Simulation summary

Al(C2H5)3 on Al-terminated RuAl(100) with 7.4 preadsorbed CO per nm², surface cell area 1.07 nm² | rev-vdW-DF2 (remark: the layer rearranges into a lower form than its reference) | longest Al-C bond length within the adsorbate: 2.04 Å | longest C-C bond length within the adsorbate: 1.54 Å